DFT results

Compound	System	Functional	Remark	Average initial-state C 1s core-level shift (CLS, binding-energy scale) from pristine bulk for 2 atoms in the shell 2.6 Å from the defect center, higher in value of the shell's 2 environments [eV]	Initial-state ΔBE(C 1s) vs. defect-free crystal (single atom at r = 2.8 Å from defect center) [eV]	Initial-state C 1s core-level binding-energy shift relative to the perfect crystal, averaged over 4 atoms 2.9 Å from the defect center [eV]
cubic diamond (carbon)	O_{C}, charge state -2	DFT-r2SCAN	such values missed their lab check	-1.16	-1.31	-2.12